Simulation summary

SiC (silicon carbide) (F-43m, #216), interstitial sodium at the 30° Shockley partial with an silicon core, Burgers vector 1/6⟨112⟩, line along ⟨110⟩, glide plane (111), core structure: glide set, with its core atoms paired along the line, one defect per 12.3 Å of line by HSE06 on r2SCAN geometries (remark: the same calculation in r2SCAN missed its lab check in Si) => E_b to the dislocation (q = +1, E_b > 0 attractive) 3.91 eV
Si (silicon) (Fd-3m, #227), Ar interstitial at the interstitial-type Frank partial dislocation, Burgers vector 1/3⟨111⟩, line along ⟨110⟩, fault plane (111), core structure: 5/7 ring, with every atom fourfold, one defect per 15.4 Å of line by r2SCAN (remark: this method missed its lab check) => E_b to the dislocation (E_b > 0 attractive), E_F − E_VBM = 0.16 eV 3.16 eV, E_b to the dislocation (E_b > 0 attractive), E_F − E_VBM = 0.42 eV 3.21 eV
AlAs (aluminum arsenide) (F-43m, #216), As substituting for Al at the Al core of a 30° Shockley partial, Burgers vector 1/6⟨112⟩, line along ⟨110⟩, glide plane (111), core structure: glide set, with its core atoms paired along the line, one defect per 16.1 Å of line by r2SCAN (remark: this method missed its lab check in Si) => E_b to the dislocation (q = 0, E_b > 0 attractive) 1.29 eV
GaAs (gallium arsenide) (F-43m, #216), Sb_As at the As core of the Lomer edge dislocation, Burgers vector 1/2⟨110⟩, line along ⟨110⟩, glide plane (001), core structure: 5/7 ring, one defect per 16.0 Å of line by HSE06 on r2SCAN geometries (remark: the same calculation in r2SCAN missed its lab check in Si; the crystal between the cell's cores is strongly sheared) => E_b to the dislocation (q = 0, E_b > 0 attractive) 0.40 eV
GaN (gallium nitride) (P63mc, #186), Na_Ga at a perfect a-type screw dislocation in the basal plane, Burgers vector 1/3⟨11-20⟩, line along ⟨11-20⟩, core structure: shuffle set, in the middle of a six-membered ring, one defect per 12.7 Å of line by HSE06 on r2SCAN geometries (remark: the same calculation in r2SCAN missed its lab check in Si) => E_b to the dislocation (E_b > 0 attractive), E_F − E_VBM = 0.16 eV 1.79 eV, E_b to the dislocation (E_b > 0 attractive), E_F − E_VBM = 2.98 eV 1.57 eV